r2SCAN gives CTaV (space group P3m1, #156) a D(EF) of 0.30 per eV per atom. r2SCAN gives Au6InSc (space group C2/m, #12) a real permittivity ε′ at 633 nm of -11 and an imaginary part of the dielectric constant at a wavelength of 633 nm of 25. r2SCAN gives Au8GaZn2 (space group C2/m, #12) an Au–Ga nearest-neighbor distance of 2.60 Å and an Au–Zn nearest-neighbor distance of 2.65 Å. r2SCAN gives Al4CuRhSc2 (space group Amm2, #38) a Vzz at the Rh nucleus of 3.43 ×10²¹ V/m², a Rh-site field-gradient asymmetry parameter of 0.09, a Vzz at the Cu nucleus of 3.13 ×10²¹ V/m², a Cu-site field-gradient asymmetry parameter of 0.25, a modulus of the copper nuclear quadrupole coupling e²Qq/h of 16.6 MHz and a position of the highest-frequency peak in the copper NQR spectrum of 8.41 MHz. r²SCAN+U gives CaF8Li2Pu (space group I-4, #82) a magnetic moment at the Pu site of 3.57 μ_B. r2SCAN gives Hf3Zr3AuSb2 (space group P-62m) a worst-axis resistivity scaling figure of merit ρ0 × λ of 83.6 ×10⁻¹⁶ Ω m². r2SCAN predicts that Zr2RhAu6 (space group C2/m) has an absorptive part ε2 of the interband dielectric function averaged from 800 to 2500 nm of 31. r2SCAN predicts that AgAl2Au4Mg (space group R-3m, #166) has a DOS at the Fermi level (SOC included) of 0.26 per eV per atom.